| Compound | Symmetry | Method | Result |
|---|---|---|---|
| NiCoRu₂Si₈ | P2/m | PBE | length of lattice vector a 6.603 Å; b lattice parameter 3.829 Å; c-axis length 7.044 Å; density 5.341 g/cm³; mean nearest-neighbour (NN) spacing 2.337 Å; angle between the a and c axes of the conventional cell 108.1 degrees |
| Eu4PdGa12 | Im-3m | PBE+U | length of lattice vector a 8.920 Å |